Crystal  Space group  System  Method  Remark  Mean electron effective mass [electron masses]  measured
NaLaHf₂O₆  P4/mmm  in the NaLaTi₂O₆ lattice  TPSS  -  0.51  -
BaSr2Ti3O9  P-3m1  -  PBEsol  -  0.55  -
LaYTa₂O₈  P2  +1.6% (001) biaxial strain  PBE  doubtful: the k-points may have missed a band edge, or a crossing of bands  1.81  -
Li₂GaAlO₄  C2/m  +1% (001) biaxial strain  PBE+D3  -  0.46  -
Cs₂Ag₂TiS₄  P4₂/mcm  -  PBEsol  -  0.80  -
elpasolite Cs2LiYCl6  Fm-3m  -  LDA  -  1.34  -
MgZn₃O₄  P3m1  -  PBE+D4  -  0.20  -
TiO₂-B  -  -  optB88-vdW  -  1.95  TiO2 (anatase, I41/amd): electron mass 1 m_e (single crystal)
BaH2GeO4  I-42d  at 6 GPa  PBEsol  -  0.43  -
Pb₂SnTiO₆  P4/mmm  -  PBEsol  -  0.29  -
GeSi₂N₄  R3m  8 GPa  r²SCAN  -  0.36  -
BaTe₂  I4/mcm  biaxially strained by +2% in the (001) plane, cell otherwise fixed  PBEsol  -  0.34  -
InGa₃Al₂P₆  R3  ε = +1% along [1-100], all other strain components zero  PBEsol  -  0.14  -
SiC  P3m1  +2% uniaxial strain along [0001]  PBE  -  0.35  unstrained SiC (α, wurtzite, P63mc): electron mass 0.6 m_e
Sb₂Se₃  Pnma  [001] axis strained uniaxially by -1.5%  PBE+D3(BJ)  doubtful: the k-points may have missed a band edge, or a crossing of bands  0.22  unstrained Sb2Se3 (Pnma): electron mass 2.2 m_e
Sn₂GeSiO₈  Pmmm  -  mBJ  -  0.31  -
GeSiN₂O  Cm  -1.5% (001) biaxial strain  LDA  -  0.46  -
WMo3Te8  Imm2  +2% biaxial strain in the (010) plane  PBE  doubtful  0.79  -
Ga2PCl  P-6m2  -  PBE  -  0.80  -
H2NiSO5  C2/c  +2% uniaxial strain along [001]  PBE  doubtful  4.52  -
Ag₂PbGeTe₄  Ama2  -  PBEsol  doubtful: the gap is so narrow that the bands may be inverted  0.28  -
Cd2SSe  P3m1  -  GLLB-SC  -  0.13  -
Y₃CF₅  P-62m  -  r²SCAN  doubtful  0.65  -
W₂MoO₉  Cmmm  -  PBE  doubtful: the gap is so narrow that the bands may be inverted  0.23  -
InAl₅As₆  P3m1  [1-100]–[11-20] shear strain: +1.2%  PBEsol  doubtful  0.32  -
BiBr  C2/m  -  rev-vdW-DF2  -  0.17  -
Si₃CO₈  Cmmm  -  PBEsol  -  0.53  -
Ba₂LaSbO₆  R-3  -  PBE  doubtful  0.66  -
Ag2GaAlO4  P2/m  at 7.5 GPa  PBE  -  0.40  -
In₂ScAlN₄  Cm  -  LAK  -  0.22  -
ScGaAl2N4  Cm  at 10 GPa  MS2  -  0.29  -
GeSi₁₁  C2  [100]–[010] shear strain: +0.75%  GFN1-xTB (tight binding)  -  0.37  -